Simulation summary

Sr₂ZnGa (Fm3̄m, No. 225)
functional: r2SCAN
Drude plasma frequency: 4.81 eV
square root of the mean-square Fermi velocity: 5.76 ×10⁵ m/s
ρ0 × λ: 13.9 ×10⁻¹⁶ Ω m²

LaIrZn₁₁ (C2/m, No. 12)
functional: r2SCAN
Drude plasma frequency: 4.06 eV
square root of the mean-square Fermi velocity: 5.84 ×10⁵ m/s
ρ0 × λ: 18.8 ×10⁻¹⁶ Ω m²
minimum plasma energy ħω_p: 3.22 eV
highest plasma frequency ωp in any direction: 4.58 eV
ρλ product along the best axis: 15.8 ×10⁻¹⁶ Ω m²

CrNi₂Pd₆ (Fmmm, No. 69)
functional: r2SCAN
Drude plasma frequency: 5.64 eV
square root of the mean-square Fermi velocity: 4.44 ×10⁵ m/s
ρ0 × λ: 8.35 ×10⁻¹⁶ Ω m²
minimum plasma energy ħω_p: 5.47 eV
highest plasma frequency ωp in any direction: 5.88 eV
ρλ product along the best axis: 7.63 ×10⁻¹⁶ Ω m²

Sr₂MnNi₃As₄ (P4̄m2, No. 115)
functional: r2SCAN
Drude plasma frequency: 3.19 eV
square root of the mean-square Fermi velocity: 4.65 ×10⁵ m/s
ρ0 × λ: 24.8 ×10⁻¹⁶ Ω m²
minimum plasma energy ħω_p: 2.16 eV
highest plasma frequency ωp in any direction: 3.59 eV
ρλ product along the best axis: 19.7 ×10⁻¹⁶ Ω m²

GaTi₂V₂S₈ (Imm2, No. 44)
functional: r2SCAN
Drude plasma frequency: 0.22 eV
square root of the mean-square Fermi velocity: 1.09 ×10⁵ m/s
minimum plasma energy ħω_p: 0.09 eV
highest plasma frequency ωp in any direction: 0.27 eV
ρλ product along the best axis: 924 ×10⁻¹⁶ Ω m²

Co5Rh (Cmmm)
functional: r2SCAN
Drude plasma frequency: 6.65 eV
square root of the mean-square Fermi velocity: 5.07 ×10⁵ m/s
ρ0 × λ: 6.72 ×10⁻¹⁶ Ω m²
minimum plasma energy ħω_p: 6.63 eV
highest plasma frequency ωp in any direction: 6.69 eV
ρλ product along the best axis: 6.43 ×10⁻¹⁶ Ω m²

YCoZn (Pnma, No. 62)
functional: r2SCAN
Drude plasma frequency: 2.55 eV
square root of the mean-square Fermi velocity: 2.53 ×10⁵ m/s
ρ0 × λ: 20.5 ×10⁻¹⁶ Ω m²
minimum plasma energy ħω_p: 2.09 eV
highest plasma frequency ωp in any direction: 3.02 eV
ρλ product along the best axis: 14.6 ×10⁻¹⁶ Ω m²

Sc₃TeSe (P2₁/m, No. 11)
functional: r2SCAN
Drude plasma frequency: 1.46 eV
square root of the mean-square Fermi velocity: 1.76 ×10⁵ m/s
ρ0 × λ: 43.8 ×10⁻¹⁶ Ω m²
minimum plasma energy ħω_p: 1.08 eV
highest plasma frequency ωp in any direction: 1.69 eV
ρλ product along the best axis: 33.8 ×10⁻¹⁶ Ω m²

Ta2Nb (P-3m1)
functional: r2SCAN
Drude plasma frequency: 6.67 eV
square root of the mean-square Fermi velocity: 5.07 ×10⁵ m/s
ρ0 × λ: 5.95 ×10⁻¹⁶ Ω m²
minimum plasma energy ħω_p: 6.66 eV
highest plasma frequency ωp in any direction: 6.67 eV
ρλ product along the best axis: 5.94 ×10⁻¹⁶ Ω m²

AgMnTe₂ (P2₁/m, No. 11)
functional: r2SCAN+rVV10
Drude plasma frequency: 2.37 eV
square root of the mean-square Fermi velocity: 3.72 ×10⁵ m/s
ρ0 × λ: 35.0 ×10⁻¹⁶ Ω m²
minimum plasma energy ħω_p: 2.11 eV
highest plasma frequency ωp in any direction: 2.58 eV
ρλ product along the best axis: 30.3 ×10⁻¹⁶ Ω m²

Y2ScGa2 (C2/m)
functional: r2SCAN
Drude plasma frequency: 2.01 eV
square root of the mean-square Fermi velocity: 2.51 ×10⁵ m/s
ρ0 × λ: 33.4 ×10⁻¹⁶ Ω m²
minimum plasma energy ħω_p: 1.45 eV
highest plasma frequency ωp in any direction: 2.64 eV
ρλ product along the best axis: 20.8 ×10⁻¹⁶ Ω m²

Ca2ScGaO (P4/mmm)
functional: r2SCAN
Drude plasma frequency: 0.92 eV
square root of the mean-square Fermi velocity: 2.16 ×10⁵ m/s
ρ0 × λ: 144 ×10⁻¹⁶ Ω m²
minimum plasma energy ħω_p: 0.75 eV
highest plasma frequency ωp in any direction: 0.99 eV
ρλ product along the best axis: 127 ×10⁻¹⁶ Ω m²

La₂Os₂Cl (P6₃/mmc, No. 194)
functional: r2SCAN+rVV10
Drude plasma frequency: 2.88 eV
square root of the mean-square Fermi velocity: 3.64 ×10⁵ m/s
ρ0 × λ: 22.9 ×10⁻¹⁶ Ω m²
minimum plasma energy ħω_p: 0.90 eV
highest plasma frequency ωp in any direction: 3.47 eV
ρλ product along the best axis: 16.1 ×10⁻¹⁶ Ω m²

IrIn5 (I4/mcm)
functional: r2SCAN
Drude plasma frequency: 3.37 eV
square root of the mean-square Fermi velocity: 4.87 ×10⁵ m/s
ρ0 × λ: 23.2 ×10⁻¹⁶ Ω m²
minimum plasma energy ħω_p: 3.13 eV
highest plasma frequency ωp in any direction: 3.81 eV
ρλ product along the best axis: 18.4 ×10⁻¹⁶ Ω m²

CaFeAl₄ (Pmma, No. 51)
functional: r2SCAN
Drude plasma frequency: 2.50 eV
square root of the mean-square Fermi velocity: 3.88 ×10⁵ m/s
ρ0 × λ: 32.5 ×10⁻¹⁶ Ω m²
minimum plasma energy ħω_p: 1.51 eV
highest plasma frequency ωp in any direction: 3.39 eV
ρλ product along the best axis: 16.9 ×10⁻¹⁶ Ω m²

Ba₃CuGa₄ (Pmmn, No. 59)
functional: r2SCAN
Drude plasma frequency: 2.02 eV
square root of the mean-square Fermi velocity: 3.38 ×10⁵ m/s
ρ0 × λ: 47.0 ×10⁻¹⁶ Ω m²
minimum plasma energy ħω_p: 0.89 eV
highest plasma frequency ωp in any direction: 3.07 eV
ρλ product along the best axis: 23.2 ×10⁻¹⁶ Ω m²

Ni₂CoFe₃(PO₄)₆ (R3, No. 146)
functional: r2SCAN+U
Drude plasma frequency: 1.08 eV
square root of the mean-square Fermi velocity: 1.10 ×10⁵ m/s
ρ0 × λ: 50.7 ×10⁻¹⁶ Ω m²
minimum plasma energy ħω_p: 0.85 eV
highest plasma frequency ωp in any direction: 1.17 eV
ρλ product along the best axis: 44.5 ×10⁻¹⁶ Ω m²

A15 V₃Pd (Pm3̄n, No. 223)
functional: r2SCAN
Drude plasma frequency: 2.42 eV
square root of the mean-square Fermi velocity: 1.95 ×10⁵ m/s
ρ0 × λ: 17.9 ×10⁻¹⁶ Ω m²

NiCuSn₂ (Pmma, No. 51)
functional: r2SCAN
Drude plasma frequency: 5.83 eV
square root of the mean-square Fermi velocity: 7.44 ×10⁵ m/s
ρ0 × λ: 11.3 ×10⁻¹⁶ Ω m²
minimum plasma energy ħω_p: 4.91 eV
highest plasma frequency ωp in any direction: 6.52 eV
ρλ product along the best axis: 9.19 ×10⁻¹⁶ Ω m²

HfRhAu₂ (Pmmn, No. 59)
functional: r2SCAN
Drude plasma frequency: 4.04 eV
square root of the mean-square Fermi velocity: 4.76 ×10⁵ m/s
ρ0 × λ: 15.6 ×10⁻¹⁶ Ω m²
minimum plasma energy ħω_p: 3.22 eV
highest plasma frequency ωp in any direction: 4.42 eV
ρλ product along the best axis: 13.5 ×10⁻¹⁶ Ω m²

VFe3Ga (Cmcm)
functional: r2SCAN
Drude plasma frequency: 3.37 eV
square root of the mean-square Fermi velocity: 2.97 ×10⁵ m/s
ρ0 × λ: 15.0 ×10⁻¹⁶ Ω m²
minimum plasma energy ħω_p: 2.27 eV
highest plasma frequency ωp in any direction: 3.89 eV
ρλ product along the best axis: 12.0 ×10⁻¹⁶ Ω m²

Sc₈As₃SeS₄ (R3̄m, No. 166)
functional: r2SCAN
Drude plasma frequency: 4.16 eV
square root of the mean-square Fermi velocity: 5.27 ×10⁵ m/s
ρ0 × λ: 16.1 ×10⁻¹⁶ Ω m²
minimum plasma energy ħω_p: 4.13 eV
highest plasma frequency ωp in any direction: 4.22 eV
ρλ product along the best axis: 15.8 ×10⁻¹⁶ Ω m²

ScAuZn (P6̄2m, No. 189)
functional: r2SCAN
Drude plasma frequency: 3.84 eV
square root of the mean-square Fermi velocity: 3.43 ×10⁵ m/s
ρ0 × λ: 15.4 ×10⁻¹⁶ Ω m²
minimum plasma energy ħω_p: 2.95 eV
highest plasma frequency ωp in any direction: 5.17 eV
ρλ product along the best axis: 8.27 ×10⁻¹⁶ Ω m²

Ta3W (Cm)
functional: r2SCAN
Drude plasma frequency: 7.02 eV
square root of the mean-square Fermi velocity: 5.76 ×10⁵ m/s
ρ0 × λ: 6.08 ×10⁻¹⁶ Ω m²
minimum plasma energy ħω_p: 7.00 eV
highest plasma frequency ωp in any direction: 7.04 eV
ρλ product along the best axis: 6.02 ×10⁻¹⁶ Ω m²